- clean (110) surface of molybdenum in comparison with amorphous Ta2O5 bearing 4.7 OH per square nanometer, initial uptake of MoOF4 with no inhibitor, precursor partial pressure 10 Pa: transition-state theory on r2SCAN+rVV10 (no better than guessing on published processes) (remark: this method missed its lab check on sticking probabilities; first steps on ideal surfaces, not a film's selectivity; one patch of a glass that a learned potential made; the slab has a lower form; this approach missed its lab check on selectivity; uptake on Mo(110) may be too high) orders of magnitude by which uptake on Mo(110) is faster than on Ta2O5 at 250 °C 0.0, orders of magnitude by which uptake on Mo(110) is faster than on Ta2O5 at 400 °C 0.0, orders of magnitude by which uptake on Mo(110) is faster than on Ta2O5 at 550 °C 0.0